{"compound": "unterminated 4H-SiC(11-20) surface", "system": "B atom (in BCl2; bonded to 2 Cl, and to C of the surface) of reacted BCl3 (split into BCl2 (on C and Si) and Cl (on Si)), coverage 0.93 per nm²", "method": "r²SCAN on r²SCAN+rVV10 geometries", "remark": "other products may be lower; less sure, as electrons probably drifted into a level that the hole pulls down", "Bader atomic charge q(B) in the core-hole final state, hole charge counted [e]": 0.32, "increase in the adsorbate's Bader electron population with the core hole (an overestimate of the charge transfer)": 1.54}
{"compound": "bare β-Si3N4(10-10)", "system": "B atom (bonded to 3 Cl, and to N of the surface) of intact adsorbed BCl3, coverage 0.76 per nm²", "method": "r²SCAN on r²SCAN+rVV10 geometries", "remark": "at best metastable, as a reacted form is lower; a bond of the surface opens", "ground-state Bader charge of B [e]": 2.05}
{"compound": "WC", "space_group": "P-6m2", "system": "B migration by the interstitial mechanism, on the way B takes a site of C and pushes that atom out, at the highest saddle for diffusion in three dimensions, B next to 2 C and 2 W", "method": "r2SCAN", "B Bader charge [e]": 0.58, "Bader atomic volume of boron [Å3]": 4.6}
{"compound": "rock-salt magnesia", "system": "V_{Mg}–B_{Mg} pair, charge -1, atom: B with 3 O at 1.39 to 1.46 Å and 2 Mg at 2.39 Å, part of the defect", "method": "r2SCAN", "ground-state Bader charge of B [e]": 2.33}